Simulation summary

According to DFT (r2SCAN), the (100) face of Pt2FeTi in I4/mmm, no. 139 (d_slab = 5.8 Å) (remark: doubtful) has a surface energy of 2.46 J m⁻².
According to PET-OMat-S (machine-learned potential), a neutral Rh vacancy in ZrRh2Cu in P4/mmm (32-atom cell, from the pure elements) has a defect formation enthalpy ΔHf of 1.61 eV.
At the BEEF-vdW level, Si on the S site in 2H-WS2 (sublattice concentration 1/16) (remark: doubtful: the moment doesn't fit the electron count, so bands are partly filled on this k-mesh) shows a total magnetization of the cell of 0.753 μ_B and a maximum site-projected spin moment of 0.184 μ_B.
According to PET-OMat-S (machine-learned potential), TiHf3N4Se2 in Cm, no. 8 has a Hill-averaged shear modulus GH of 74.14 GPa, a Young's modulus (Voigt–Reuss–Hill average) of 190.0 GPa, a highest Γ-point phonon frequency of the simulation cell of 667.5 1/cm, a ΔE_mix vs. P-3m1 Ti2N2Se and P-3m1 Hf2N2Se of 12.15 meV per atom, a Poisson's ratio from the Hill-averaged bulk and shear moduli of 0.281 and a polycrystalline longitudinal elastic wave velocity vl of 5.197 km s⁻¹.
According to DFT (PBEsol), TiY8 in I4/mmm, no. 139 has a single-crystal elastic constant C33 of 62.52 GPa, a single-crystal elastic constant C44 of 35.45 GPa, a Poisson's ratio from the Hill-averaged bulk and shear moduli of 0.270, a polycrystalline longitudinal elastic wave velocity vl of 4.002 km s⁻¹, a S-wave velocity of the polycrystalline material of 2.246 km s⁻¹ and a Debye temperature ΘD from the average sound velocity of 242.5 K.
At the DFT (r2SCAN) level, the (100) face of RbCsH2Cl4 in I422, no. 97 (d_slab = 7.2 Å) shows a CBM depth below vacuum of 1.24 eV.
According to DFT (r2SCAN), a neutral Sn vacancy in SnLa2Ge2 in P4/mbm, no. 127 (30-atom cell, chemical potentials of the pure elements) has a defect formation enthalpy ΔHf of 0.90 eV.
At the DFT (r2SCAN) level, Bi on the Se site (site 4 of 5) in ZnHg3CdSe5 in Imm2, no. 44 (sublattice concentration 1/15) shows a ΔE_sub of 2.20 eV.